Computed values

tetragonal NaCaWReO8 (No. 82) by GLLB-SC → calculated minimum direct gap minus fundamental gap from GLLB-SC 0.03 eV
trigonal LiYZnAs2 (No. 156) by GLLB-SC → calculated minimum direct gap minus fundamental gap from GLLB-SC 0.25 eV
WBSe3 (P-3m1) by GLLB-SC → calculated minimum direct gap minus fundamental gap from GLLB-SC 0.26 eV
InSn2SbO8 (Immm) by GLLB-SC → calculated minimum direct gap minus fundamental gap from GLLB-SC 0.00 eV